Computed values

1. Sr₅Ca₂(001) in C2/m, 9.1 Å film: rev-vdW-DF2 density of states N(E) averaged over approximately E_F ± 0.2 eV 1.157 states/eV per atom
2. Ti3MoC4 in R-3m, (11-20) surface, 7.6 Å film: r²SCAN density of states N(E) averaged over approximately E_F ± 0.2 eV 0.348 states/eV per atom
3. YScIrNi(110) in F-43m, 11.6 Å film: rev-vdW-DF2 density of states N(E) averaged over approximately E_F ± 0.2 eV 0.608 states/eV per atom
4. Co₂PdSi₂(100) in P4/mbm, 9.9 Å film: r²SCAN (remark: doubtful: the cells may be in different spin or electronic states, so their differences needn't come from the stated change) density of states N(E) averaged over approximately E_F ± 0.2 eV 0.650 states/eV per atom